We ran r2SCAN+rVV10 on the etch step (*O)2Si(CH3)2 + HF(g) + H2O(g) → (*O)SiF(CH3)2 + *OH + H2O(g) (HF breaking the Si-O back bond, with H2O as the proton's relay) on amorphous SiO2 with 4.1 Si-CH3 per nm² (at the Si that starts bonded to O at 1.64, O at 1.65, C at 1.84 and C at 1.85 Å, whose 1.65 Å bond breaks, 1.45 nm² cell) (remark: may include the release of crowding strain; one patch of a glass that a learned potential made; one site of one small amorphous model) and found that its highest occupied eigenvalue of the reacted slab, referenced to the vacuum level, with no gas-phase products present is -7.33 eV, its E_LUMO − E_vac of the slab (after the step, any gaseous product desorbed) is -1.28 eV and its dipole moment change Δμz per cell (z pointing out of the surface, after minus before the step, any volatile product removed) is -0.14 e Å. When the reaction Si2Cl6(g) → Si2Cl5* + Cl* (dissociative adsorption) at two bonded surface atoms (bare Si and bare Si) on otherwise H-covered Si(110) (1.25 nm² cell) is calculated with r2SCAN+rVV10 (remark: its k-points omit Γ, so the gap may be too wide), the highest occupied level of the slab relative to the vacuum level before the reaction is -5.14 eV and the vacuum-aligned lowest empty level of the slab before the surface reaction is -4.16 eV.